DFT results

* Ge2V2O7 [C2/c], double counting: following, bands: r2scan, kelvin: 1200: r²SCAN+DMFT at 1200 K magnetic-ion contribution to the states at the poorer edge of the DMFT gap (0 if there is no gap or a wide band sets it) 84 %
* Sr2Mn2O5 [Pbam]: r²SCAN+U bulk modulus K 121 GPa